| formula | symmetry | system | theory | remark | result |
|---|---|---|---|---|---|
| RhIn2 | Pnma, orthorhombic | - | DFT (PBEsol) | doubtful: it relaxed to a cell whose proportions differ from the given one's by over 8% | N(E) within ~0.4 eV of E_F 0.342 states/eV per atom; relative energy vs. the Fm-3m polymorph -35.29 meV per atom |
| Mo4PtNi | Pm, monoclinic | using the Ru4PtNi cell parameters | HSE06 hybrid DFT | - | N(E) within ~0.4 eV of E_F 0.592 states/eV per atom |
| Ti2Nb4Mo8AlAg | C2/m | +1.6% uniaxial strain along [100] | r2SCAN+SOC | - | N(E) within ~0.4 eV of E_F 0.949 states/eV per atom |
| LaRuIrAsP | C222_1, orthorhombic | - | DFT (PBEsol) | - | N(E) within ~0.4 eV of E_F 0.528 states/eV per atom |
| ScAu2O4 | I4_1/a, tetragonal | - | DFT (PBEsol) | - | N(E) within ~0.4 eV of E_F 0.514 states/eV per atom |
| Ti3Se5 | C2/c, monoclinic | - | r2SCAN meta-GGA | - | N(E) within ~0.4 eV of E_F 0.675 states/eV per atom |
| Ta2NbIr3Ga3 | Amm2 | Amm2 order with 67% unlike pairs | r2SCAN meta-GGA | - | N(E) within ~0.4 eV of E_F 0.346 states/eV per atom; ΔE relative to the Amm2 ordered structure (0% unlike pairs) 0.176 meV per atom |
| Mg4NiPtS8 | C2/m, monoclinic | +1.6% axial strain in the [100] direction | SCAN+rVV10 | doubtful: the average over energy may be far from the value at the Fermi level itself, and can even change the other way | N(E) within ~0.4 eV of E_F 0.304 states/eV per atom |
| CoNiIn12 | I4/mmm | +1.5% biaxial strain in the (110) plane | DFT (PBEsol) | - | N(E) within ~0.4 eV of E_F 0.565 states/eV per atom; direction-averaged in-plane stress σ_ip (positive for tension) 0.900 GPa |
| ordered Ba0.5Sr0.5Mg2.5Hg2.5 | Pmmm, orthorhombic | using the BaSrMg5Ag5 cell parameters | DFT (PBEsol) | - | N(E) within ~0.4 eV of E_F 0.481 states/eV per atom |
| Pd5PtSn8 | P2/m | +1.2% shear strain between [001] and [010] | DFT (PBEsol) | - | N(E) within ~0.4 eV of E_F 0.354 states/eV per atom; E_strain 0.395 meV per atom; τ_shear 0.513 GPa |
| W5TiN6 | P3m1, trigonal | - | r2SCAN meta-GGA | - | N(E) within ~0.4 eV of E_F 0.557 states/eV per atom |
| V9Nb2 | C2/m, monoclinic | at p = 3 GPa | r2SCAN meta-GGA | - | N(E) within ~0.4 eV of E_F 1.509 states/eV per atom |
| mu-phase Ta7Ni6 | - | - | AM05 | - | N(E) within ~0.4 eV of E_F 0.926 states/eV per atom |
| VCrB4 | Pmma, orthorhombic | - | rVV10+SOC | - | N(E) within ~0.4 eV of E_F 0.532 states/eV per atom; largest local magnetic moment (spin contribution) 1.226 μ_B; maximum absolute site-resolved orbital moment m_orb 0.019 μ_B |
| MnCo3Ga2 | P-3m1, trigonal | at p = 1.5 GPa | DFT-LDA | - | N(E) within ~0.4 eV of E_F 0.709 states/eV per atom; spin polarization ratio near the Fermi energy 37.08 %; largest local magnetic moment (spin contribution) 2.698 μ_B |
| CoNi5O8 | F-43m, cubic | - | mBEEF | - | N(E) within ~0.4 eV of E_F 0.785 states/eV per atom; spin polarization ratio near the Fermi energy 27.75 %; largest local magnetic moment (spin contribution) 2.369 μ_B |
| VSnTeS2Se | Cm, monoclinic | - | r2SCAN meta-GGA | - | N(E) within ~0.4 eV of E_F 0.450 states/eV per atom; spin polarization ratio near the Fermi energy 41.27 %; largest local magnetic moment (spin contribution) 1.452 μ_B |
| Mn4P3 | C2/m, monoclinic | at p = 12 GPa | SOGGA | - | N(E) within ~0.4 eV of E_F 0.826 states/eV per atom; spin polarization ratio near the Fermi energy -10.43 %; largest local magnetic moment (spin contribution) 2.169 μ_B |
| CoGaGe | Pnma, orthorhombic | (001)-plane biaxial strain: -1.5% | vdW-DF-cx | - | N(E) within ~0.4 eV of E_F 0.590 states/eV per atom |
| pyrochlore Bi2Ir2O7 | - | - | r2SCAN meta-GGA | - | N(E) within ~0.4 eV of E_F 0.335 states/eV per atom |
| Ti8CdCu3 | C2/m | - | r2SCAN meta-GGA | - | N(E) within ~0.4 eV of E_F 0.792 states/eV per atom |
| Co2Pt2Ni3Al7 | P4/mmm | on the lattice of Ir2Pt2Ni3Al7 | r2SCAN+rVV10 | - | N(E) within ~0.4 eV of E_F 0.455 states/eV per atom |
| MnIrPt6 | I4/mmm, tetragonal | - | HSEsol | - | N(E) within ~0.4 eV of E_F 0.771 states/eV per atom; largest local magnetic moment (spin contribution) 4.410 μ_B |
| Fe8Al3 | R-3m, rhombohedral | spin polarization neglected | MS2 | - | N(E) within ~0.4 eV of E_F 1.232 states/eV per atom |
| Fe2NiB | I-4, tetragonal | +0.5% axial strain in the [001] direction | r2SCAN meta-GGA | - | N(E) within ~0.4 eV of E_F 0.640 states/eV per atom; spin polarization ratio near the Fermi energy -50.41 %; largest local magnetic moment (spin contribution) 2.753 μ_B; E_strain 0.240 meV per atom; longitudinal stress in uniaxial tension (+) or compression (−) 1.450 GPa |
| NbPt4S4Se6 | P3m1, trigonal | - | MGGAC | - | N(E) within ~0.4 eV of E_F 0.185 states/eV per atom |
| Ge5Si7C4 | Pm | +1% uniaxial strain along [001] | r2SCAN meta-GGA | - | N(E) within ~0.4 eV of E_F 0.066 states/eV per atom; E_strain 0.999 meV per atom; longitudinal stress in uniaxial tension (+) or compression (−) 1.927 GPa |
| LiTiPtGa | P4_2/mmc, tetragonal | - | LDA (VWN) | - | N(E) within ~0.4 eV of E_F 0.542 states/eV per atom |
| ReSnTeS2Se | Cm, monoclinic | (010)-plane biaxial strain: +1.5% | HISS | - | N(E) within ~0.4 eV of E_F 0.262 states/eV per atom |
| Mn3Co2PtNi2 | Fmm2, orthorhombic | ε_biax = +2.4% in the (001) plane, all other strains zero | r2SCAN meta-GGA | doubtful: it relaxed to a cell whose proportions differ from the given one's by over 8% | N(E) within ~0.4 eV of E_F 0.627 states/eV per atom; largest local magnetic moment (spin contribution) 3.924 μ_B; E_strain 14.27 meV per atom; direction-averaged in-plane stress σ_ip (positive for tension) 7.159 GPa |
| TiHf2VO8 | C222 | -2% biaxial strain in the (100) plane | r2SCAN meta-GGA | doubtful: the cells may be in different spin or electronic states, so their differences needn't come from the stated change | N(E) within ~0.4 eV of E_F 0.120 states/eV per atom |